bare Mo(110) surface, surface Mo atom (bonded to 10 Mo, and to C and O of the adsorbate; 0.1 Å above the adsorbate-free surface's top heavy atom; one of 3 alike) beside the adsorbed product of the step Co(C5H5)(CO)* → Co(C5H5)* + CO* (earlier: CoCp(CO)2 dissociates at its bond to CO), coverage 0.89 per nm² | PBEsol ΔSCF on r²SCAN+rVV10 geometries (remark: its lab check passed, but had no case like this; the product may have lower forms) | Mo 3d5/2 binding energy (referenced to the Fermi level, calibrated to one measured line): 227.80 eV | Mo 3d5/2 binding energy shift relative to the substrate peak: -0.09 eV